Compound & Symmetry & System & Method & Remark & Result \\
\hline
Na4NpO5 & I4/m, No. 87 & P-for-O substitution (P(O)) (6-fold site), 1-in-20 replacement & PBEsol+SOC & doubtful: the moment doesn't fit the electron count, so bands are partly filled on this k-mesh & total spin moment per cell 2.412 Bohr magnetons; largest single-site spin moment (m_max) 0.966 Bohr magnetons; largest single-atom μ_orb (magnitude) 0.606 Bohr magnetons \\
Ca3SiO & Imma & Cr substituting for Ca (10-fold site), 16.7% Cr & PBEsol & - & total spin moment per cell 4.016 Bohr magnetons; largest single-site spin moment (m_max) 3.074 Bohr magnetons \\
Rb2NiCl5 & I4mm, No. 107 & Br-for-Cl substitution (Br(Cl)) (site 2 of 2), 1-in-20 replacement & r²SCAN+rVV10 & - & total spin moment per cell 4 Bohr magnetons; largest single-site spin moment (m_max) 0.874 Bohr magnetons \\
HgO & C2/c, No. 15 & Ag-for-Hg substitution (Ag(Hg)), 1-in-18 replacement & r2SCAN & - & total spin moment per cell 1 Bohr magnetons; largest single-site spin moment (m_max) 0.399 Bohr magnetons \\
K2CdN12 & C2/m & neutral K vacancy, 45-atom cell & HSE06 & doubtful & total spin moment per cell 1 Bohr magnetons \\
CoNiAl & I41md, No. 109 & Ge-for-Al substitution (Ge(Al)) (next to 2 Al, 6 Co and 4 Ni), 25% Ge-doped & PBEsol & doubtful: two programs disagree under PBEsol & total spin moment per cell 3.681 Bohr magnetons \\
Be2CuGaTe4 & I-42m, No. 121 & Pd-for-Cu substitution (Pd(Cu)), 1-in-4 replacement & DD-r²SCANH & doubtful & total spin moment per cell 1 Bohr magnetons; largest single-site spin moment (m_max) 0.369 Bohr magnetons \\
RhBO3 & R-3c & Pt substituting for Rh, 1 in 8 & PBEsol & - & total spin moment per cell 0.929 Bohr magnetons; largest single-site spin moment (m_max) 0.307 Bohr magnetons \\
ilmenite-type ZnTiO3 & - & Re-for-Zn substitution (Re(Zn)), 1-in-8 replacement & PBEsol & - & total spin moment per cell 1 Bohr magnetons; largest single-site spin moment (m_max) 0.706 Bohr magnetons \\
Rb2LiVO4 & Cmc21, No. 36 & neutral vacancy on the Rb sublattice (v(Rb)) (7-fold site), 32-site supercell & PBEsol & doubtful: the cell isn't fully relaxed & total spin moment per cell 1 Bohr magnetons; largest single-site spin moment (m_max) 0.104 Bohr magnetons \\
In3AlSe6 & Cm, No. 8 & Sn-for-In substitution (Sn(In)) (4-fold site), 1-in-12 replacement & rVV10 & doubtful & total spin moment per cell 0.302 Bohr magnetons; largest single-site spin moment (m_max) 0.039 Bohr magnetons \\
Ag2CuTaTe4 & P-42m, No. 111 & Zn-for-Cu substitution (Zn(Cu)), 1-in-4 replacement & r2SCAN & - & total spin moment per cell 0.999 Bohr magnetons; largest single-site spin moment (m_max) 0.349 Bohr magnetons \\
InGa2N2As & P3m1, No. 156 & Eu-for-In substitution (Eu(In)) (site 2 of 2), 1-in-8 replacement & r2SCAN & doubtful & total spin moment per cell 6.605 Bohr magnetons; largest single-site spin moment (m_max) 6.317 Bohr magnetons \\
CuInHf2O6 & R3, No. 146 & neutral antisite In on the Hf sublattice (In(Hf)) (site 1 of 2), 40-site supercell & HSE06+D3(BJ) & doubtful & total spin moment per cell 1 Bohr magnetons \\
palmierite-type Ba3Nb2O8 & - & Se-for-Nb substitution (Se(Nb)), 1-in-4 replacement & r2SCAN & doubtful & total spin moment per cell 1 Bohr magnetons \\
KNaTl2O2 & Cm, No. 8 & Zn-for-Tl substitution (Zn(Tl)) (site 1 of 2), 1-in-12 replacement & HSE06 & doubtful & total spin moment per cell 0.500 Bohr magnetons; largest single-site spin moment (m_max) 0.024 Bohr magnetons \\
Yb2RuH6 & Fm-3m, No. 225 & neutral vacancy on the Yb sublattice (V(Yb)), 36-site supercell & LAK & 4f moments left out & total spin moment per cell 2 Bohr magnetons; largest single-site spin moment (m_max) 0.445 Bohr magnetons \\
SiO2 & P21/c, No. 14 & Ga-for-Si substitution (Ga(Si)) (site 3 of 4), 1-in-16 replacement & LDA & - & total spin moment per cell 0.997 Bohr magnetons; largest single-site spin moment (m_max) 0.335 Bohr magnetons \\
NiNbO4 & I41md, No. 109 & neutral vacancy on the O sublattice (V(O)) (next to 1 Nb and 2 Ni), 36-site supercell & LC-ωPBE & - & total spin moment per cell 8 Bohr magnetons \\
Zn4S3Te & Amm2, No. 38 & Bi-for-Te substitution (Bi(Te)), 1-in-4 replacement & PBEsol & doubtful & total spin moment per cell 0.259 Bohr magnetons; largest single-site spin moment (m_max) 0.049 Bohr magnetons \\
NaMnO4 & P21/c, No. 14 & neutral vacancy on the Mn sublattice (V(Mn)), 24-site supercell & r2SCAN & doubtful: the moment doesn't fit the electron count, so bands are partly filled on this k-mesh & total spin moment per cell 4.562 Bohr magnetons; largest single-site spin moment (m_max) 0.632 Bohr magnetons \\
MgSeO4 & I-4, No. 82 & vanadium-for-Se substitution, 1-in-8 replacement & HSE06 & - & total spin moment per cell 1 Bohr magnetons; largest single-site spin moment (m_max) 0.265 Bohr magnetons \\
pyrite-type SiN2 & - & Au-for-Si substitution (Au(Si)), 1-in-8 replacement & BLYP & - & total spin moment per cell 1 Bohr magnetons; largest single-site spin moment (m_max) 0.343 Bohr magnetons \\
rhombohedral BaTiO3 & - & Mg-for-Ti substitution (Mg(Ti)), 1-in-7 replacement & WC & - & total spin moment per cell 2 Bohr magnetons; largest single-site spin moment (m_max) 0.120 Bohr magnetons \\